Calculated properties

DFT (PBEsol) gives a P adatom on Pd(111) a nearest-neighbour distance to Pd at the saddle point for the most facile hop of 2.16 Å, a saddle-point height over the outermost atom of the clean surface, lowest-energy hopping path of 1.42 Å, a QTAIM (Bader) charge at the saddle point of the lowest-barrier hop of 0.33 e and an unsigned Hirshfeld spin moment of the adatom in the transition state for the easiest hop of 0.00 μ_B.